A neutral single vacancy (site 1 of 3) in open-framework elemental silicon (Si24) (space group Cmcm, #63) (supercell size: 60 atoms) was studied in GGA-PBEsol (remark: doubtful: the moment doesn't fit the electron count, so bands are partly filled on this k-mesh), where its cell spin magnetic moment equals 0.626 Bohr magnetons and its largest on-site spin moment equals 0.099 Bohr magnetons.
Within SevenNet-0 (machine-learned potential), Li2TaNbO6 (space group C2/m) is found to have a volume of 12 Å^3/atom.